Computed values

Formula; Symmetry; System; Method; Work function [eV]
BaIrGe; P213; (001) surface, 6.7 Å film; r2SCAN; 2.72
Ir₂Ni; I4/mmm; (001) face, 10.8 Å film; vdW-DF-cx; 5.56
Ti₂Co; -; (001) surface slab, about 10 Å thick ({100} on the underlying cubic axes), with Zr for the outermost Ti; HSE06; 3.79
YScAg4; P4/mmm; (101) surface, 10.0 Å film; optB86b-vdW; 4.38
NbNi2Al; P4/mmm; (110) surface, 5.9 Å film; PBEsol; 4.44
HfPdCuIn; F-43m; (110) surface, 13.6 Å film; WC; 4.32
MgNb₂S₄; Pnnm; (100) face, 8.6 Å film; r2SCAN; 4.41
CaScSe2; R-3m; (10-10) surface, 6.8 Å film; SOGGA; 3.56